Calculated properties

When the dissociation of adsorbed EtCpH into adsorbed EtCp and H on Rh(100) (EtCpH: 1-ethylcyclopentadiene) is calculated with RPBE//rev-vdW-DF2, the reaction barrier measured from the adsorbed reactant is 0.20 eV and the transition-state energy relative to the gas-phase reactant is -0.58 eV.
We ran rev-vdW-DF2 on the reaction AlH3(N(CH3)3)* → AlH2(N(CH3)3)* + H* on Al/Ni-terminated NiAl(110) precovered with 3.0 Me-amd per nm² (1.64 nm² cell, Me-amd: N,N'-dimethylacetamidinate) (remark: this method missed its lab check on clean surfaces' barriers; getting through the layer probably has a higher barrier) and found that its reaction barrier measured from the adsorbed reactant is 0.13 eV and its transition-state energy relative to the gas-phase reactant is -0.29 eV.
We ran optB88-vdW//rev-vdW-DF2 on PF2_ads → PF_ads + F_ads on silicon-terminated Mo5Si3(110) (remark: the same calculation in rev-vdW-DF2 missed its lab check) and found that its reaction barrier measured from the adsorbed reactant is 0.82 eV.
When the reaction Ru(acac)2(CO)2* → Ru(acac)2(CO)* + CO* on Ru(0001) precovered with 23.9 B per nm² (1.59 nm² cell, acac: acetylacetonate) is calculated with RPBE//rev-vdW-DF2 (remark: the surface itself rearranges; the barrier may be too high, as the path starts above the reactants' lowest state; the saddle has no imaginary mode on a rigid slab; the search may have missed a lower arrangement of the layer; the reactant is unbound in this method, so this means little), the reaction barrier measured from the adsorbed reactant is 1.13 eV.
When the reaction Ir(EtCp)(chd)* → Ir(cyclo[CH2CHCHCHCHCH])(EtCp)* + H* on Ir(211) precovered with 7.7 CO per nm² (1.82 nm² cell, chd: 1,3-cyclohexadiene) is calculated with optB88-vdW//rev-vdW-DF2 (remark: the same calculation in rev-vdW-DF2 missed its lab check on clean surfaces' barriers; an adsorbate's ring lies on the surface, and has nearly left its metal), the reaction barrier measured from the adsorbed reactant is 0.56 eV.
We ran RPBE//rev-vdW-DF2 on the reaction AlH(N(CH3)3)* → Al(N(CH3)3)* + H* on Al-terminated D023-ZrAl3(110) and found that its reaction barrier measured from the adsorbed reactant is 0.34 eV.
When the loss of one O atom from adsorbed MoOCl4 to the Mo(321) surface, leaving MoCl4* and O*, at a CO precoverage of 7.2 per nm² (supercell area of 1.11 nm²) is calculated with rev-vdW-DF2 (remark: this method missed its lab check on clean surfaces' barriers; the layer rearranges into a higher form than its reference, and a lower one may exist; it may split as it lands; the saddle has no imaginary mode on a rigid slab; further bonds break past the saddle), the reaction barrier measured from the adsorbed reactant is 0.16 eV.
We ran RPBE//rev-vdW-DF2 on SiH3N(CH3)2* → SiH2N(CH3)2* + H* on CsCl-type RuSi(110), Ru/Si termination, 6.2 CO per nm² precoverage (supercell area of 0.97 nm²) (remark: the surface itself rearranges; an adsorbed state may be short-lived; the reactant is unbound in this method, so this means little) and found that its reaction barrier measured from the adsorbed reactant is 0.61 eV.
When the reaction Cu(P(CH3)3)(acac)* → Cu(P(CH3)3)* + acac* on Al/Cu-terminated η2-CuAl(001) (axes b < c < a) (acac: acetylacetonate) is calculated with optB88-vdW//rev-vdW-DF2 (remark: the same calculation in rev-vdW-DF2 missed its lab check), the reaction barrier measured from the adsorbed reactant is 0.24 eV and the transition-state energy relative to the gas-phase reactant is -3.25 eV.
When the reaction CoH(PF3)4* → CoH(PF3)3* + PF3* on Co/Si-terminated CoSi(100) precovered with 2.6 N(CH3)2 per nm² (supercell area of 1.56 nm²) is calculated with RPBE//rev-vdW-DF2 (remark: it may split as it lands; only an estimate, as no saddle converged; the reactant is unbound in this method, so this means little), the reaction barrier measured from the adsorbed reactant is 2.72 eV.
We ran RPBE//rev-vdW-DF2 on bond scission in SiH3SiH2SiH2* to give SiH2SiH2* and SiH3* on NiSi(010) with a mixed Ni–Si termination (axis convention b < a < c) (remark: an adsorbate has partly split) and found that its reaction barrier measured from the adsorbed reactant is 0.47 eV.
When SiCl3CH3(ads) → SiCl2CH3(ads) + Cl(ads) on C54-TiSi2(131) (Si/Ti termination, a < b < c) is calculated with rev-vdW-DF2 (remark: this method missed its lab check), the reaction barrier measured from the adsorbed reactant is 0.24 eV and the transition-state energy relative to the gas-phase reactant is -0.71 eV.